Computed values

Compound & Case & Theory & Remark & Transition level above valence band of 4H-SiC (+3/+2) [eV] & Transition level above valence band of 4H-SiC (+2/+1) [eV] & Transition level above valence band of 4H-SiC (+1/-1) [eV] \\
\hline
one B atom replacing C in the vicinity of the SiO2/4H-SiC(11-20) interface & 2.2 Å from interface 1, 4H-SiC side & HISS & one site in one model; includes a wider rearrangement of the stack; the same calculation in HSE06 missed its lab check & 0.09 & 0.26 & 1.40 \\